trigonal NbTaCN (P3m1, no. 156), biaxially strained by -3.6% in the (10-10) plane
functional: optB86b-vdW
mean density of states in a window of roughly ±0.2 eV centred on EF: 0.575 states/eV per atom
average vF: 4.081 10⁵ m/s
elastic strain energy: 22.21 meV per atom
mean in-plane stress σ∥ (positive = tensile): -6.300 GPa